formula & symmetry & theory & result \\
\hline
KFe2F7 & I4/mmm & DFT (PBE) & net magnetic moment μ 0.00 μB/atom \\
ArCsZnCl₃ & #9 & hybrid DFT (HSE06) & computed minimum direct energy gap 5.98 eV \\
Cs₂AcSe₂ & #166 & r²SCAN+rVV10 & net magnetic moment μ 0.00 μB/atom \\
CsAu₅Se₃ & #72 & DFT (PBE) & D_calc 7.87 g/cm³; formation energy with respect to competing phases 64 meV atom⁻¹; E_coh 2.94 eV atom⁻¹ \\